Calculated properties

[LDA] C₂SiTa [P3m1]: density of states within about 0.2 eV of the Fermi energy = 0.505 states/eV per atom, mean Fermi velocity ⟨vF⟩ = 3.238 10⁵ m/s
[PBE] Mo2Ta2CN3 [P3m1]: density of states within about 0.2 eV of the Fermi energy = 0.312 states/eV per atom
[PBEsol] Ge₂PbSi [P4̄m2]: density of states within about 0.2 eV of the Fermi energy = 0.099 states/eV per atom
[PBE] NbO₄W [Cmmm], at 2 GPa: density of states within about 0.2 eV of the Fermi energy = 0.489 states/eV per atom
[r2SCAN] HfTiN2 [P-6m2]: density of states within about 0.2 eV of the Fermi energy = 0.265 states/eV per atom, mean Fermi velocity ⟨vF⟩ = 4.192 10⁵ m/s
[LDA] In₃Pt₂Sn [R3m]: density of states within about 0.2 eV of the Fermi energy = 0.401 states/eV per atom
[r2SCAN] Hf5Al2C3 [R-3m], at 4 GPa: density of states within about 0.2 eV of the Fermi energy = 0.256 states/eV per atom
[PBE] Ag [Im-3m]: density of states within about 0.2 eV of the Fermi energy = 0.290 states/eV per atom, mean Fermi velocity ⟨vF⟩ = 13.62 10⁵ m/s, C11 = 84.15 GPa, C12 = 93.32 GPa, C44 = 53.77 GPa